Q: What does GGA-PBEsol give for the (11-20) surface of KIrSe2 (R-3m) (9.7 Å film)?
A: The E_vac − E_CBM is 3.39 eV.

Q: What does PET-OMat-S (machine-learned potential) give for Pb substituting for Ag in Ag2O3 (Fdd2) (1 in 12)?
A: The substitutional energy is -2.53 eV.

Q: What does GGA-PBEsol give for a (001) film of ZrGe3 (about 10 Å thick, with Sc for the outermost Zr)?
A: The E_vac − EF is 4.32 eV.

Q: What does r2SCAN+D3(BJ) give for Mo3S2Se4 (Cm, no. 8)?
A: The S–neighbour distance averaged over the 3 closest atoms is 2.406 Å.

Q: What does HSE give for BMg2N3Zn (P6_3/mmc, no. 194)?
A: The ΔEf is -0.74 eV atom⁻¹.

Q: What does DFT-LDA give for a (10-10)-oriented IrO6Ru2 surface (P-3m1, no. 164) (11.9 Å thick layer) (remark: doubtful: it includes the strain energy of another functional's geometry)?
A: The γ_surf is 2.08 J/m^2.

Q: What does r²SCAN give for As2CuPd7 (I4/mmm, no. 139)?
A: The D(E) averaged from about 0.2 eV below to about 0.2 eV above EF is 0.458 states/eV per atom.

Q: What does HSE give for a (11-20) film of Ge2Pt2Zn (about 9 Å thick, orientation given in the ordered crystal's axes, with palladium in place of the outermost platinum)?
A: The calculated band gap is 0.00 eV.

Q: What does r²SCAN give for a (100)-oriented Ga2HfNb2 surface (P4/mbm, no. 127) (14.0 Å thick layer)?
A: The E_vac − EF is 3.94 eV.

Task: estimate the r2SCAN+D3(BJ) result for a (100)-oriented Pd5SiZn2 surface (Pbam, no. 55) (5.4 Å thick layer).
Answer: E_vac − EF 4.38 eV

Q: What does SevenNet-0 (machine-learned potential) give for a neutral Al-on-Sr antisite in Sr2Pt3NiAl4 (P-4m2) (30-atom cell, from the pure elements)?
A: The formation enthalpy is 1.60 eV.

Q: What does r²SCAN give for a (100)-oriented Cu2MoTi5 surface (I4/mmm, no. 139) (4.4 Å thick layer)?
A: The γ_surf is 1.99 J/m^2.

Task: estimate the GGA-PBEsol result for the (100) surface of In2BSb3 (I-4m2) (6.4 Å film).
Answer: D(E) averaged from about 0.2 eV below to about 0.2 eV above EF 0.221 states/eV per atom

Q: What does OFR2 give for neutral N_C in CHf2N (R3m, no. 160) (28-site supercell)?
A: The D(E) averaged from about 0.4 eV below to about 0.4 eV above EF is 0.312 states/eV per atom.

Task: estimate the rSCAN result for Al5BGaGeN8 (P1, no. 1) (short dopant–dopant distance) (remark: doubtful: it includes the strain energy of another functional's geometry).
Answer: binding energy Eb of the defect pair (negative for attraction) -1.015 eV

Q: What does PET-OMat-S (machine-learned potential) give for a (100)-oriented CaNi3Sb2 surface (C2/m, no. 12) (14.2 Å thick layer)?
A: The γ_surf is 0.96 J/m^2.

Q: What does r²SCAN give for a (11-20)-oriented KLuO2 surface (P6_3/mmc, no. 194) (5.0 Å thick layer)?
A: The calculated band gap is 1.89 eV.

Q: What does GGA-PBEsol give for La3N6W2 (I4/mmm, no. 139)?
A: The V/N is 14.2 Å³/atom.

Q: What does HSE give for Pb_Li (site 1 of 3) in Li2O3Pt (C2/m, no. 12) (1 in every 12 substituted) (remark: doubtful: it includes the strain energy of another functional's geometry)?
A: The substitutional energy is 5.43 eV.

Q: What does DFT-LDA give for MgCd2Zn5O8 (Pm) (remark: doubtful: it includes the strain energy of another functional's geometry)?
A: The ΔH_mix relative to Mg3Zn5O8 (Pm) and Cd3Zn5O8 (Pm) is -6.609 meV per atom.

Q: What does HSE12s give for a (11-20)-oriented Fe3MnNi surface (R3m, no. 160) (6.1 Å thick layer) (remark: doubtful: it includes the strain energy of another functional's geometry)?
A: The γ_surf is 0.54 J/m^2.

Q: What does SOGGA give for a (001)-oriented C3Ti2W2 surface (C2/m, no. 12) (10.3 Å thick layer) (remark: doubtful: it includes the strain energy of another functional's geometry)?
A: The γ_surf is 3.11 J/m^2.

Task: estimate the TM result for Au2In3P4Sb (Cm, no. 8) (remark: doubtful: it includes the strain energy of another functional's geometry).
Answer: ΔEf 0.10 eV atom⁻¹

Task: estimate the GGA-PBEsol result for Si substituting for B in In2Ga2BAs5 (I-4m2) (1 in 5) (remark: doubtful).
Answer: substitutional energy -1.54 eV

Task: estimate the SOGGA result for a sheet of Mo3Re2S7Te3 (Cm, no. 8) (2 layers thick).
Answer: D(E) averaged from about 0.2 eV below to about 0.2 eV above EF 0.179 states/eV per atom

Task: estimate the GGA-PBEsol result for Sb_Ta in L12 Rh3Ta (Pm-3m, no. 221) (1 in every 8 substituted).
Answer: substitutional energy 1.40 eV

Q: What does vdW-DF give for Au3In4Sn2 (I-4m2, no. 119) (remark: doubtful)?
A: The D(E) averaged from about 0.2 eV below to about 0.2 eV above EF is 0.327 states/eV per atom.

Q: What does HSE03 give for the (100) surface of Ga2Al3P5 (C2) (8.6 Å film)?
A: The calculated lowest direct band-gap energy E_dir is 1.334 eV.

Task: estimate the r²SCAN result for Pb_Si (next to 6 Hf and 2 Si) in HfSi2 (C2/c, no. 15) (1 in every 20 substituted).
Answer: substitutional energy 2.45 eV

Q: What does rev-vdW-DF2 give for Ge3Si3Ta2W (C2, no. 5)?
A: The D(E) averaged from about 0.4 eV below to about 0.4 eV above EF is 0.296 states/eV per atom.

Q: What does r²SCAN give for Cu substituting for Mg in MgHfZn2 (Fm-3m) (1 in 8)?
A: The D(E) averaged from about 0.4 eV below to about 0.4 eV above EF is 0.291 states/eV per atom.

Q: What does r2SCAN+D3(BJ)-ATM give for neutral V_S (site 4 of 4) in a sheet of PS4Sc (36-site supercell) (remark: doubtful)?
A: The IP is 6.39 eV.